Calculated properties

When the band of the torsion of OH bonded to Si (one mode per cell) at the reacting site before the step Hf-O-H* + ZrCl4 → Hf-O-ZrCl3* + HCl (earlier: HfCl4 binds at O-H and loses Cl as HCl, then H2O replaces the grafted group's Cl with OH, releasing HCl (three times)) on hydroxylated α-cristobalite SiO$_{2}$(101) (single silanols, 4.9 OH/nm²) (slab model with a cell area of 1.6 nm²) is calculated with r2SCAN+rVV10 (remark: such values missed their lab check in r2SCAN+rVV10), the harmonic frequency is 814 cm⁻¹.